Computed values

Calculations on a sheet of HfSe2 with rev-vdW-DF2 (remark: doubtful: it includes the strain energy of another functional's geometry) yield a formation energy of -1.29 eV/atom. Calculations on CaZnCl4 [P2/m] with SevenNet-0+D3(BJ) (machine-learned potential) yield a formation energy of -1.91 eV/atom. With LAK, we obtain for PbP [C2/m] (remark: doubtful: it includes the strain energy of another functional's geometry) a formation energy of 0.09 eV/atom. Calculations on Ge3C [P-4m2] with vdW-DF yield a formation energy of 0.57 eV/atom.